ωB97X-D3(BJ) gives the reactant complex of the gas-phase ligand exchange SiH3N(CH3)2 + Al(CH3)3 → SiH3CH3 + Al(N(CH3)2)(CH3)2 (singlet state) a S_rel (298 K, 1 bar, separated reactants as zero) of -196.4 J/(mol K) and a sum of Hirshfeld charges on the atoms of the first reactant of 0.31 e.